Simulation summary

Calculations on TiTaAl6 in P4/mmm (+1% biaxial strain in the (001) plane) with PBE yield a length of lattice vector a of 3.887 Å, a cell parameter along the c axis of 8.589 Å, a ρ_calc of 4.998 g/cm³, a ⟨dNN⟩ of 2.749 Å, a smallest first-neighbour distance of aluminum of 2.749 Å and a longest Al bond length in the first coordination shell of 2.903 Å.